When a C atom (bonded to 3 F and C; one of 2 alike) of intact adsorbed hexafluoroacetylacetone (enol) on Mo(110), with half a layer of O in threefold hollows (2×1) (coverage 0.89 per nm²) is calculated with PBEsol ΔSCF on r2SCAN+rVV10 geometries (remark: its lab check passed, but had no case like this; at best metastable, as a reacted form is lower), the C 1s binding energy (referenced to the Fermi level, calibrated to one measured line) is 291.49 eV.
When a C atom (in a molecule with no bond to the surface; bonded to 3 H and C; one of 2 alike) of intact adsorbed Hf(MeCp)2Me(OMe) on α-cristobalite SiO2(101) with 4.9 single silanols per nm² (coverage 0.61 per nm²) is calculated with r2SCAN ΔSCF on r2SCAN+rVV10 geometries (remark: its lab check passed, but had no case like this), the binding energy E_b of the carbon 1s level with respect to the vacuum level of the surface without adsorbates (calibrated to one measured line) is 290.22 eV.
We ran HSE06 ΔSCF on r2SCAN+rVV10 geometries on a C atom (in C8H10O2Ru; bonded to 3 H and C; one of 2 alike) of the adsorbed product of the step Ru(dmbd)(CO)3 → Ru(dmbd)(CO)2* + CO (dmbd = 2,3-dimethylbutadiene) on hydroxylated α-Al2O3(0001) surface with 15.3 bridging OH groups per nm² (adsorbate coverage of 0.73 per nm²) (remark: its lab check passed, but had no case like this; the product may have lower forms) and found that its binding energy E_b of the carbon 1s level with respect to the vacuum level of the surface without adsorbates (calibrated to one measured line) is 289.85 eV.
When a C atom (in CH3; bonded to 3 H, and to 3 Ru of the surface; one of 2 alike) of reacted AlMe3 (split into CH3Al (on Ru) and 2 × CH3 (on Ru)) on clean Ru(0001) (adsorbate coverage of 0.99 per nm²) is calculated with r2SCAN ΔSCF on r2SCAN+rVV10 geometries (remark: its lab check passed, but had no case like this; other products may be lower), the C 1s binding energy (referenced to the Fermi level, calibrated to one measured line) is 284.18 eV.
When a C atom (in C5H6F3O2; bonded to 2 C and O) of reacted trifluoroacetylacetone (enol) (turned into C5H6F3O2 (with H from the slab, on Si)) on silicon (100) surface in the 2×1 reconstruction with one hydrogen atom bonded to each dimer atom (adsorbate coverage of 0.85 per nm²) is calculated with PBEsol ΔSCF on r2SCAN+rVV10 geometries (remark: its lab check passed, but had no case like this; other products may be lower), the binding energy E_b of the carbon 1s level with respect to the vacuum level of the surface without adsorbates (calibrated to one measured line) is 291.12 eV.
When a C atom (bonded to 3 F, and to Cu of the surface) of intact adsorbed CF3 on bare Cu(111) (coverage 1.14 per nm²) is calculated with PBEsol ΔSCF on r2SCAN+rVV10 geometries (remark: its lab check passed, but had no case like this), the C 1s binding energy (referenced to the Fermi level, calibrated to one measured line) is 289.04 eV.
We ran r2SCAN ΔSCF on r2SCAN+rVV10 geometries on a C atom (in CO; bonded to O, and to Ni of the surface) of reacted Ni(CO)4 (split into C3NiO3 (on Al and Ni) and CO (on Ni)) on clean (110) surface of NiAl (adsorbate coverage of 1.08 per nm²) (remark: its lab check passed, but had no case like this; other products may be lower) and found that its C 1s binding energy (referenced to the Fermi level, calibrated to one measured line) is 286.19 eV.
We ran r2SCAN ΔSCF on r2SCAN+rVV10 geometries on a C atom (in C6H16HfN2; bonded to 3 H and N; one of 2 alike) of the adsorbed product of the step O-H* + O-Hf(NEtMe)3* → (O)2Hf(NEtMe)2* + HNEtMe (earlier: Hf(NEtMe)4 binds at O-H and loses NEtMe as HNEtMe) on hydroxylated monoclinic HfO2(001), with 7.6 bridging OH per nm² (coverage 0.95 per nm²) (remark: its lab check passed, but had no case like this; the product may have lower forms) and found that its binding energy E_b of the carbon 1s level with respect to the vacuum level of the surface without adsorbates (calibrated to one measured line) is 290.43 eV.
We ran r2SCAN ΔSCF on r2SCAN+rVV10 geometries on a C atom (in C5H5Mg; bonded to H, 2 C and Mg; one of 3 alike) of reacted MgCp2 (split into C5H5Mg (on O and Zn) and C5H5 (on In)) on bare a-InGaZnO4 (adsorbate coverage of 0.86 per nm²) (remark: its lab check passed, but had no case like this; one small patch, and a learned potential made the glass; other products may be lower) and found that its binding energy E_b of the carbon 1s level with respect to the vacuum level of the surface without adsorbates (calibrated to one measured line) is 290.10 eV.
We ran PBEsol ΔSCF on r2SCAN+rVV10 geometries on a C atom (bonded to 3 H and Si; one of 4 alike) of intact adsorbed SiMe4 on clean (110) surface of RuAl (adsorbate coverage of 1.00 per nm²) (remark: its lab check passed, but had no case like this; the hole is probably overscreened in this small cell; a charge-transfer final state, so the main line may lie higher) and found that its C 1s binding energy (referenced to the Fermi level, calibrated to one measured line) is 284.84 eV.